First-principles data

Calculations on the (11-20) 180° domain wall in wurtzite GaN (the armchair inversion boundary, at +1% biaxial strain across the polar axis) with r2SCAN+rVV10 yield a ⟨d(Ga)⟩ in the domain interior of 1.954 Å, an average gallium bond length at the domain wall of 1.949 Å and a ⟨d(Ga)⟩, saddle point of wall motion of 1.943 Å.
With r2SCAN+rVV10, we obtain for the (21-30) 180° domain wall in wurtzite GaP (an IDB* with a kink every 2½ cells, whose step moves those kinks, at +3% biaxial strain across the polar axis) a ⟨d(Ga)⟩ in the domain interior of 2.394 Å, an average gallium bond length at the domain wall of 2.392 Å and a ⟨d(Ga)⟩, saddle point of wall motion of 2.388 Å.
With r2SCAN+rVV10, we obtain for rutile TiO2 with 2 Ga for Ti and 1 O vacancy in 8 formula units (lowest arrangement found, (110) film at -2% biaxial strain, space group Cm) (remark: not checked against measurements; for one orientation of the dopants) a mean bond distance around Ga of 1.896 Å, a shortest nearest-neighbour bond length at Ga sites of 1.857 Å, an effective number of neighbours coordinating gallium of 5, a maximum displacement d_max of Ga from its ideal site of 0.38 Å, a mean bond distance around Ti of 1.918 Å and a shortest nearest-neighbour bond length at Ti sites of 1.727 Å.